DFT results

r2SCAN meta-GGA predicts that the W-Ir compound W3Ir (space group P63/mmc) has an E_form of 0.17 eV/atom.